* elementary step CH$_{3}$C(CH$_{2}$)NH$_{2}$* → CH$_{2}$C(CH$_{2}$)NH$_{2}$* + H* on the Al/Cu-terminated η2-CuAl(001) surface, with cell axes ordered b < c < a: rev-vdW-DF2 (remark: this method missed its lab check) forward activation barrier from the adsorbed reactant 1.30 eV, saddle-point energy with respect to the gaseous reactant -0.68 eV
* gas-phase reaction AlMe2Et → AlHMe2 + C2H4: PBE0-D3(BJ) (remark: the same calculation in ωB97M-V missed its lab check; the saddle lies below the separated products) one-step entropy change on activation at 298 K and 1 bar -32 J/(mol K)